r²SCAN+U gives Mg24Zn4CrV3O32 in P4/mmm a shear modulus of 111 GPa and a Young's modulus of 273 GPa.
r²SCAN+U predicts that strontium manganese iron oxide (Sr3MnFeO6) in Cmcm has a net moment of 0.00 μB per atom.